Calculated properties

r²SCAN predicts that AlCo8Sc3 (space group R3m) has a nearest neighbours (Co–Co) of 2.38 Å, a nearest neighbours (Sc–Co) of 2.75 Å and a nearest neighbours (Co–Al) of 2.78 Å.
r2SCAN+rVV10 gives Cl6In2Pa (space group P21/c) an energy above hull of 4 meV/atom, a cohesive energy of 3.94 eV/atom, a density of 4.10 g/cm³ and a formation energy with spin-orbit coupling of -1.714 eV/atom.
r²SCAN gives HfMg4 (space group I4/mmm) a field gradient Vzz (Hf) of 14.6 ×10²¹ V/m², a field gradient's asymmetry (Hf) of 0.00, a quadrupole coupling size (Hf) of 1191 MHz and a highest NQR line (Hf) of 255 MHz.
r2SCAN+rVV10 predicts that C9H14N4O3 (space group Pc) has a hole mass (at 5° from a) of 1.6 m_e and a hole mass (at 5° from the normal to the ab plane) of 25 m_e.
r2SCAN+U predicts that Fe3Mn13O32 (space group C2/m) has a formation energy of -1.64 eV per atom.
r2SCAN+rVV10 predicts that La4N4Zr (space group R-3m) has an absorption of a small sphere in water (400 to 700 nm) of 20 μm²/μm³ and an absorption of a small sphere in water (700 to 1350 nm) of 15 μm²/μm³.
r2SCAN+rVV10 predicts that Cs2O2 (space group Immm) has a bulk over shear modulus of 4.49, a longitudinal sound speed of 2.77 km/s, a transverse sound speed of 1.15 km/s, a mean sound speed of 1.30 km/s, a Debye temperature of 131 K and a minimum lattice thermal conductivity of 0.33 W/(m K).
r2SCAN+U predicts that Ba2NpRuO6 (space group Fm-3m) has a field gradient Vzz (Ba) of 0.00 ×10²¹ V/m², a field gradient Vzz (Np) of 0.00 ×10²¹ V/m², a field gradient Vzz (Ru) of 0.00 ×10²¹ V/m², a field gradient Vzz (O) of 4.68 ×10²¹ V/m², a field gradient's asymmetry (O) of 0.00 and a quadrupole coupling size (O) of 2.89 MHz.